PBEsol on HSE06 geometries gives the (V$_{Si}$ + H$_{i}$) complex in α-quartz SiO$_2$ (charge 0, spin 1/2, about C1 symmetry, nucleus: H with 1 O at 0.96 Å, part of the defect, 2.45 Å from the atom with the most spin) an isotropic ¹H HFCC a$_{iso}$ of 0.06 MHz, a ¹H anisotropic hyperfine constant b (A∥ = a + 2b) of 4.75 MHz and a Voronoi spin population of the atom of 0.000 electrons.

HSE06 hybrid DFT gives the (H$_{i}$ + H$_{i}$) complex in h-BN (space group #194) (at the measured lattice, charge -1, spin 1/2, about C2h symmetry, nucleus: H with 1 H at 0.97 Å and 1 B at 1.41 Å, part of the defect and with the most spin, mean of 2 alike) (remark: this charge is never the stable one) an isotropic ¹H HFCC a$_{iso}$ of 299 MHz, a ¹H anisotropic hyperfine constant b (A∥ = a + 2b) of 20.2 MHz, a Voronoi spin population of the atom of 0.206 electrons, a s-projected spin magnetization within the atom's PAW sphere of 0.077 electrons and a PAW-sphere p spin population of the atom of 0.010 electrons.

PBEsol on HSE06 geometries predicts that interstitial H next to interstitial N in wurtzite AlN (space group P63mc) (charge +1, spin 1/2, about C1 symmetry, nucleus: H with 1 N at 1.03 Å, part of the defect, 1.92 Å from the atom with the most spin) has an isotropic ¹H HFCC a$_{iso}$ of -13.2 MHz, a ¹H anisotropic hyperfine constant b (A∥ = a + 2b) of 8.68 MHz and a Voronoi spin population of the atom of 0.013 electrons.

HSE06 hybrid DFT gives the (H$_{i}$ + H$_{i}$) complex in monoclinic ZrO$_2$ (charge +1, spin 1/2, about C1 symmetry, nucleus: H with 1 O at 0.98 Å and 1 Zr at 2.39 Å, part of the defect, 3.12 Å from the atom with the most spin) (remark: this charge is never the stable one) an isotropic ¹H HFCC a$_{iso}$ of 0.45 MHz, a ¹H anisotropic hyperfine constant b (A∥ = a + 2b) of 1.35 MHz and a Voronoi spin population of the atom of 0.004 electrons.

r²SCAN on HSE06 geometries predicts that the (H$_{i}$ + H$_{i}$) complex in ordered Hf$_{0.5}$Zr$_{0.5}$O$_2$ (space group #7) (polar orthorhombic phase, Hf and Zr in alternate (001) planes, charge -1, spin 1/2, about C1 symmetry, nucleus: H with 1 H at 0.82 Å, 2 Zr at 2.10 to 2.53 Å and 1 Hf at 2.31 Å, part of the defect, 2.1 Å from the atom with the most spin) (remark: this charge is never the stable one) has an isotropic ¹H HFCC a$_{iso}$ of 160 MHz, a ¹H anisotropic hyperfine constant b (A∥ = a + 2b) of 9.80 MHz and a Voronoi spin population of the atom of 0.158 electrons.

DD-PBE0 on HSE06 geometries predicts that the (F$_{i}$ + H$_{i}$) complex in GaN (charge +1, spin 1/2, about C1 symmetry, nucleus: H with 1 N at 1.02 Å, part of the defect, 1.02 Å from the atom with the most spin) (remark: a lower, rearranged state exists) has an isotropic ¹H HFCC a$_{iso}$ of -48.6 MHz, a ¹H anisotropic hyperfine constant b (A∥ = a + 2b) of 27.2 MHz and a Voronoi spin population of the atom of 0.047 electrons.

PBEsol on HSE06 geometries gives F on O's site next to interstitial H in Si2N2O (space group Cmc21) (charge -1, spin 1/2, about Cs symmetry, nucleus: H with 2 Si at 1.76 to 1.77 Å, part of the defect, 1.76 Å from the atom with the most spin) (remark: this charge is never the stable one) an isotropic ¹H HFCC a$_{iso}$ of 237 MHz, a ¹H anisotropic hyperfine constant b (A∥ = a + 2b) of 3.39 MHz and a Voronoi spin population of the atom of 0.187 electrons.

PBEsol on HSE06 geometries gives a vacancy of Sn next to interstitial H in rutile SnO2 (space group P42/mnm) (charge -2, spin 1/2, about C1 symmetry, nucleus: H with 1 O at 0.98 Å, part of the defect, 3.44 Å from the atom with the most spin) an isotropic ¹H HFCC a$_{iso}$ of -0.02 MHz, a ¹H anisotropic hyperfine constant b (A∥ = a + 2b) of 1.28 MHz and a Voronoi spin population of the atom of 0.000 electrons.